Computed values

Within rev-vdW-DF2, Ru(tmm)(CO)3 adsorbed on Al-terminated RuAl(100) precovered with 6.2 CH3 per nm² (1.61 nm² cell, tmm: trimethylenemethane) is found to have a nearest surface Al distance from adsorbate O of 2.05 Å, a d_max(Ru-C) within the adsorbate of 2.26 Å, a C–C bond length in the adsorbate of 1.43 Å and a d_max(C-O) within the adsorbate of 1.18 Å.
CH3O adsorbed on Al/Cu-terminated θ-CuAl2(101) was studied in rev-vdW-DF2, where its nearest surface Al distance from adsorbate O equals 1.86 Å, its C–H bond length in the adsorbate equals 1.10 Å and its C–O bond length in the adsorbate equals 1.45 Å.